[DFT (r2SCAN)] La3Al15Ti5O37 (Cc) (remark: doubtful: the cell isn't fully relaxed): energy of formation = -3.3 eV/atom